Simulation summary

According to HSE06 hybrid DFT, a hydrogen–titanium defect pair (H_i–Ti_Mg) in rock-salt MgO (lowest-energy structure taken separately for each charge) (remark: the supercell may bias an open shell's anisotropy; not checked against measurements) has a slope of the formation energy with tensile biaxial strain in the (001) plane (charge -1, Fermi level at the valence band top) of -183 meV/%, a slope of the formation energy with tensile strain under uniaxial stress along [110] (charge -1, Fermi level at the valence band top, minimum over orientations) of -93 meV/% and a slope of the formation energy with tensile strain under uniaxial stress along [110] (charge -1, Fermi level at the valence band top, maximum over orientations) of -82 meV/%.
According to DD-r²SCAN, Nb on Zr's site next to interstitial H in monoclinic ZrO2 (P21/c) (in its lowest form at each charge) (remark: the supercell may bias an open shell's anisotropy; not checked against measurements) has a slope of the formation energy with tensile biaxial strain in the (001) plane (charge +1, Fermi level at the valence band top) of 3 meV/% and a slope of the formation energy with tensile strain under uniaxial stress along [100] (charge +1, Fermi level at the valence band top) of 37 meV/%.